Cs2K3Li3BaMgNi2As4S4 [P-1, no. 2] by HSE -> theoretical bandgap 1.72 eV
Ti3SnO8 [Pmma] by r2SCAN+U -> theoretical direct band gap 2.81 eV
HgCd4ZnTe2Se4 [P1] by r2SCAN+rVV10 -> magnetic moment 0.00 Bohr magnetons per atom
Ag2Al2O5 [C2/m, no. 12] by r²SCAN -> mean atomic volume 11.5 Å³/atom
Rb2PdGeO4(10-1) surface [P-1, no. 2] by r²SCAN -> surface energy per unit area 0.70 J/m2
SnICl [Pnma, no. 62] by HSE06+D3 -> mean atomic volume 29.8 Å³/atom
BaTa2Se4 [Pbcm] by optB88-vdW -> magnetic moment 0.00 Bohr magnetons per atom
TiSi2-type RuAl2 by r²SCAN -> crystallographic density D_x 6.24 g/cm^3, energy relative to competing phases -82 meV per atom, cohesive energy per atom 5.26 eV atom⁻¹ [experiment: density = 6.206 g/cm³ (X-ray)]